Relaxed structures from a DFT study of a free-standing (101) film of 8 cation layers cut from polar orthorhombic (Pca21) Hf0.5Zr0.5O2; polar axis c, Hf and Zr in alternate planes, 1×2 cell, with 1 × (O²⁻ added on the positive face and O²⁻ taken off on the negative face) per 74 Å² cell

They can include metastable forms, forms that only their symmetry keeps from distorting, and reference structures, such as a clean host or a free molecule. Many lattices were held, and may come from another functional. Learned potentials proposed many of the starting structures, and made any amorphous part.

A film (16 Hf, 64 O and 16 Zr atoms), relaxed in r2SCAN+rVV10:
96
Lattice="5.0387 0 0 0 14.6084 0 0 0 28.6" pbc="T T F"
O 1.693 5.823 6.999
O 4.31 8.056 7.581
O 2.148 2.13 7.912
O 1.854 9.459 7.88
O 4.358 10.843 7.932
Zr 1.227 4.214 8.006
Hf 1.069 7.505 8.025
O 4.48 3.424 8.051
O 2.341 13.056 8.094
Hf 1.415 0.278 8.334
Zr 1.137 11.359 8.361
O 4.937 13.609 8.409
O 0.344 5.865 9.102
Zr 3.659 9.294 9.053
Zr 3.65 2.353 9.569
O 2.602 7.317 9.645
O 0.354 1.277 9.816
O 2.308 4.095 9.762
Hf 3.672 12.891 9.792
O 2.708 0.259 9.854
O 0.345 8.55 9.909
O 2.571 11.082 9.865
Hf 3.733 5.669 10.156
O 0.134 11.535 10.288
O 4.654 3.893 10.773
Zr 1.365 7.667 11.451
O 4.665 13.899 11.519
Zr 1.323 0.349 11.553
O 2.724 2.141 11.551
O 2.791 9.233 11.553
O 2.361 12.918 11.602
O 4.608 6.62 11.737
Hf 1.493 10.948 11.71
Hf 1.346 3.744 11.802
O 2.296 5.624 11.772
O 0.395 2.011 12.538
O 0.393 9.37 12.506
Zr 3.745 13.034 13.255
O 2.346 0.194 13.367
Zr 3.669 5.747 13.433
O 2.786 11.017 13.436
O 0.431 11.984 13.354
Hf 3.676 1.852 13.523
O 2.71 3.725 13.547
O 0.361 4.655 13.467
O 2.266 7.485 13.455
Hf 3.687 9.107 13.513
O 4.707 0.106 14.233
O 4.643 7.437 14.362
Zr 1.354 11.141 15.107
O 4.651 2.723 15.216
Zr 1.323 3.837 15.189
O 4.646 10.12 15.24
O 2.742 12.913 15.159
O 2.297 1.82 15.284
O 2.682 5.6 15.282
O 2.304 9.162 15.32
Hf 1.377 14.529 15.308
Hf 1.338 7.265 15.402
O 0.314 5.519 16.136
O 0.37 12.833 16.068
Zr 3.692 1.972 16.899
O 0.4 0.829 17.02
O 2.343 3.681 17.041
O 0.334 8.181 17.05
Zr 3.68 9.298 16.953
O 2.315 11.085 17.038
Hf 3.704 12.651 17.146
O 2.77 14.569 17.085
Hf 3.653 5.32 17.235
O 2.716 7.241 17.165
O 4.729 3.549 17.876
O 4.695 10.966 17.955
Zr 1.327 0.059 18.644
Zr 1.297 7.356 18.765
O 2.64 9.182 18.823
O 4.695 13.549 18.813
O 2.768 1.853 18.894
O 4.629 6.183 18.932
O 2.228 5.33 18.964
O 2.312 12.761 18.988
Hf 1.29 3.499 19.195
Hf 1.315 10.841 19.16
O 0.267 9.051 19.713
O 0.494 1.534 19.799
O 2.237 7.319 20.544
Zr 3.766 12.742 20.521
Hf 3.76 2.017 20.62
O 4.908 3.911 20.596
Zr 3.626 5.593 20.639
Hf 3.597 8.832 20.668
O 0.423 11.848 20.701
O 2.914 10.767 20.844
O 2.49 3.559 20.948
O 3.403 0.081 21.163
O 4.401 7.124 21.601

A film (16 Hf, 64 O and 16 Zr atoms), relaxed in r2SCAN+rVV10:
96
Lattice="5.0387 0 0 0 14.6084 0 0 0 28.6" pbc="T T F"
O 1.66 13.323 7.016
O 1.935 5.949 7.127
O 4.333 1.084 7.695
O 1.924 2.325 7.813
O 2.2 9.493 7.879
Zr 1.242 4.279 8.048
Zr 1.221 11.685 7.992
Hf 1.074 0.414 8.067
O 4.45 10.979 8.059
Hf 1.498 7.601 8.209
O 4.337 3.996 8.366
O 0.526 6.106 9.227
O 0.383 13.349 9.151
Zr 3.631 2.162 9.276
Zr 3.663 9.698 9.497
O 2.642 0.124 9.636
O 2.873 7.456 9.586
O 0.367 8.65 9.671
O 2.282 11.441 9.725
O 2.233 3.99 9.783
O 0.398 1.44 9.953
Hf 3.817 5.488 10.04
Hf 3.728 12.999 10.108
O 4.634 11.248 10.761
O 4.617 4.044 11.057
Zr 1.362 0.361 11.437
Zr 1.331 7.61 11.424
O 2.699 9.37 11.413
O 2.794 1.997 11.465
O 2.31 5.646 11.628
O 4.588 6.722 11.664
O 2.301 12.917 11.72
O 4.589 13.978 11.698
Hf 1.415 3.672 11.771
Hf 1.349 11.008 11.752
O 0.376 9.282 12.464
O 0.472 2 12.595
Zr 3.717 5.708 13.308
O 2.281 7.499 13.34
O 2.3 0.161 13.375
O 2.764 3.69 13.45
O 0.39 11.947 13.416
Zr 3.691 13.003 13.37
Hf 3.697 1.792 13.463
O 0.467 4.746 13.473
Hf 3.686 9.09 13.511
O 2.71 10.959 13.469
O 4.639 0.095 14.336
O 4.641 7.406 14.325
Zr 1.352 3.813 15.132
O 2.304 1.814 15.247
O 4.653 2.741 15.181
O 2.734 5.581 15.19
O 4.632 10.055 15.206
Zr 1.337 11.092 15.156
O 2.706 12.869 15.202
O 2.301 9.097 15.312
Hf 1.365 14.531 15.305
Hf 1.342 7.206 15.351
O 0.368 5.495 16.145
O 0.352 12.805 16.073
Zr 3.702 1.957 16.851
Zr 3.682 9.234 16.945
O 0.416 0.829 17.024
O 2.361 3.668 16.992
O 0.341 8.131 17.01
O 2.322 11.033 17.046
O 2.723 7.192 17.128
O 2.775 14.551 17.074
Hf 3.675 5.291 17.185
Hf 3.702 12.62 17.163
O 4.735 3.522 17.855
O 4.709 10.919 17.926
Zr 1.339 0.038 18.638
Zr 1.302 7.302 18.729
O 2.641 9.128 18.802
O 4.703 13.518 18.811
O 2.776 1.839 18.863
O 2.238 5.291 18.929
O 4.629 6.15 18.905
O 2.315 12.725 18.979
Hf 1.294 3.47 19.162
Hf 1.318 10.791 19.154
O 0.265 9.003 19.683
O 0.51 1.505 19.798
O 2.233 7.272 20.515
Zr 3.766 12.71 20.511
Hf 3.763 1.994 20.592
O 4.916 3.88 20.569
Zr 3.624 5.549 20.611
Hf 3.599 8.779 20.648
O 0.418 11.802 20.689
O 2.912 10.721 20.818
O 2.498 3.539 20.925
O 3.394 0.054 21.132
O 4.394 7.083 21.584

A film (16 Hf, 64 O and 16 Zr atoms), relaxed in r2SCAN+rVV10:
96
Lattice="5.0387 0 0 0 14.6084 0 0 0 28.6" pbc="T T F"
O 1.699 13.055 7.015
O 4.369 0.706 7.591
O 1.945 2.086 7.812
O 4.387 3.535 7.939
O 2.103 9.432 7.905
Hf 1.128 0.154 8.009
Zr 1.215 11.47 8.051
O 2.184 5.723 8.161
O 4.405 10.845 8.179
Zr 1.195 3.924 8.346
O 4.713 6.598 8.367
Hf 1.345 7.607 8.375
Zr 3.699 1.939 9.07
O 0.434 13.197 9.19
Zr 3.626 9.614 9.644
O 2.666 14.597 9.622
Hf 3.668 5.612 9.778
O 2.28 11.332 9.81
O 0.447 1.339 9.874
O 2.63 3.733 9.861
O 2.659 7.562 9.898
O 0.386 8.676 9.908
Hf 3.761 12.902 10.128
O 0.201 4.321 10.243
O 4.631 11.192 10.873
Zr 1.395 0.324 11.408
O 2.831 1.893 11.511
O 4.667 6.61 11.514
O 2.387 5.603 11.6
Zr 1.333 7.647 11.618
O 2.755 9.415 11.607
Hf 1.516 3.632 11.676
O 2.324 12.9 11.744
O 4.617 13.935 11.703
Hf 1.363 11.021 11.834
O 0.434 2.047 12.47
O 0.425 9.32 12.623
O 0.447 4.663 13.324
Zr 3.759 5.721 13.259
O 2.291 0.144 13.398
Hf 3.714 1.774 13.447
O 2.815 3.695 13.397
O 2.366 7.486 13.418
Zr 3.701 13.018 13.394
O 0.414 11.983 13.494
Hf 3.703 9.14 13.598
O 2.734 11.009 13.566
O 4.739 7.382 14.243
O 4.663 0.115 14.339
Zr 1.376 3.819 15.064
O 2.318 1.834 15.228
O 4.683 2.751 15.171
O 2.749 5.577 15.167
Zr 1.356 11.125 15.218
O 4.657 10.07 15.285
O 2.736 12.897 15.256
Hf 1.384 14.546 15.322
Hf 1.377 7.201 15.381
O 2.332 9.105 15.367
O 0.365 5.475 16.078
O 0.379 12.838 16.131
Zr 3.713 1.983 16.842
O 0.43 0.86 17.038
O 2.364 3.682 16.963
O 0.337 8.101 17.02
Zr 3.704 9.25 17.005
O 2.732 7.184 17.148
O 2.338 11.05 17.1
O 2.794 14.586 17.094
Hf 3.689 5.287 17.169
Hf 3.715 12.647 17.199
O 4.737 3.541 17.863
O 4.722 10.941 17.967
Zr 1.348 0.067 18.648
Zr 1.312 7.301 18.751
O 2.639 9.13 18.833
O 4.711 13.547 18.845
O 2.786 1.867 18.87
O 2.253 5.295 18.929
O 4.648 6.14 18.901
O 2.323 12.753 19.01
Hf 1.301 3.485 19.164
Hf 1.333 10.811 19.192
O 0.262 9.009 19.688
O 0.522 1.525 19.815
O 2.243 7.273 20.535
Zr 3.776 12.736 20.538
Hf 3.772 2.015 20.601
O 4.931 3.889 20.581
Zr 3.637 5.55 20.611
Hf 3.607 8.783 20.672
O 0.425 11.82 20.721
O 2.921 10.732 20.836
O 2.51 3.563 20.933
O 3.407 0.078 21.156
O 4.414 7.087 21.585

A film (16 Hf, 64 O and 16 Zr atoms), relaxed in r2SCAN+rVV10:
96
Lattice="5.0387 0 0 0 14.6084 0 0 0 28.5" pbc="T T F"
O 0.545 9.23 7.01
O 1.678 12.833 7.16
O 2.376 1.606 7.771
O 4.746 3.066 7.762
Zr 1.265 10.954 7.817
O 2.42 5.915 7.93
Hf 1.283 14.6 7.967
Hf 1.402 7.817 8.122
O 2.763 9.427 8.053
Zr 1.019 4.4 8.356
O 0.014 6.25 8.437
O 4.523 11.467 8.6
O 4.452 14.489 8.655
Zr 3.791 2.033 9.194
O 2.559 3.847 9.601
O 0.465 8.759 9.744
O 2.104 14.209 9.68
Hf 3.574 5.769 9.759
O 2.667 7.617 9.844
Zr 3.714 9.707 9.781
O 2.125 11.303 9.753
Hf 3.696 12.893 9.907
O 0.624 1.789 10.123
O 0.037 4.345 10.19
O 4.52 11.366 11.068
O 2.958 1.914 11.367
Zr 1.335 0.347 11.482
Hf 1.445 3.536 11.504
O 2.321 5.563 11.501
O 4.607 6.694 11.455
Zr 1.332 7.656 11.511
O 4.612 13.974 11.46
O 2.724 9.404 11.593
O 2.343 12.881 11.69
Hf 1.358 11.058 11.785
O 0.377 9.312 12.49
O 0.544 2.06 12.621
O 0.403 4.637 13.186
Zr 3.726 5.693 13.166
Zr 3.736 12.975 13.241
O 2.375 0.143 13.314
O 2.78 3.675 13.261
O 2.327 7.463 13.327
Hf 3.732 1.793 13.403
Hf 3.694 9.106 13.534
O 2.739 10.984 13.51
O 0.479 12.045 13.476
O 4.731 0.079 14.18
O 4.708 7.36 14.182
Zr 1.361 3.788 14.926
O 2.324 1.808 15.14
O 4.647 2.762 15.115
O 2.727 5.539 15.059
O 2.797 12.886 15.149
O 4.675 10.054 15.197
Zr 1.379 11.115 15.159
Hf 1.41 14.508 15.229
Hf 1.361 7.172 15.293
O 2.335 9.077 15.295
O 0.349 5.438 15.966
O 0.434 12.839 16.099
Zr 3.7 1.966 16.78
O 0.431 0.843 16.928
O 2.339 3.658 16.862
O 0.337 8.069 16.936
Zr 3.714 9.228 16.919
O 2.365 11.034 17.02
O 2.803 14.566 17.007
Hf 3.679 5.253 17.07
O 2.727 7.147 17.054
Hf 3.734 12.634 17.11
O 4.712 3.522 17.798
O 4.743 10.919 17.872
Zr 1.34 0.043 18.543
Zr 1.316 7.272 18.664
O 2.645 9.103 18.74
O 2.774 1.84 18.79
O 2.254 5.268 18.84
O 4.652 6.109 18.806
O 4.706 13.532 18.766
O 2.325 12.736 18.923
Hf 1.295 3.463 19.079
Hf 1.342 10.791 19.111
O 0.268 8.987 19.599
O 0.508 1.501 19.708
O 2.248 7.248 20.446
Hf 3.77 1.991 20.519
O 4.934 3.861 20.508
Zr 3.643 5.525 20.517
Zr 3.775 12.719 20.456
Hf 3.613 8.759 20.581
O 0.424 11.799 20.633
O 2.922 10.708 20.745
O 2.508 3.54 20.842
O 3.416 0.058 21.087
O 4.421 7.063 21.49
